r²SCAN+rVV10 gives rhombohedral Cs₆PdSb₂ [R3̄m, no. 166] a g(EF) of 0.035 per eV per atom.
r²SCAN predicts that Ba3ZrNb5O12 [P4/nmm] has a g(EF) of 0.12 per eV per atom.